{"compound": "Cu monomer on Mo(110) with a quarter of the first-layer atoms replaced by Cr", "method": "PBEsol", "remark": "the same calculation in r2SCAN+rVV10 missed its lab check on metal adatoms; the added element's arrangement is assumed", "atomic adsorption energy with respect to the isolated atom (negative means binding) [eV]": -3.869}
{"compound": "Co monomer on Cu(100) with a quarter of the first-layer atoms replaced by In", "method": "RPBE", "remark": "the same calculation in r2SCAN+rVV10 missed its lab check on metal adatoms; the adatom is metastable, as it's lower once it enters or rearranges the surface; the added element's arrangement is assumed", "atomic adsorption energy with respect to the isolated atom (negative means binding) [eV]": -2.504}
{"compound": "Ru monomer on Ta(110) with a quarter of the first-layer atoms replaced by Ga", "method": "PBEsol", "remark": "the same calculation in r2SCAN+rVV10 missed its lab check on metal adatoms; the added element's arrangement is assumed", "atomic adsorption energy with respect to the isolated atom (negative means binding) [eV]": -7.553}
{"compound": "lone copper atom on ruthenium (0001) carrying 25% of a monolayer of oxygen", "method": "RPBE", "remark": "the same calculation in r2SCAN+rVV10 missed its lab check on metal adatoms; the added element's arrangement is assumed", "atomic adsorption energy with respect to the isolated atom (negative means binding) [eV]": -2.348}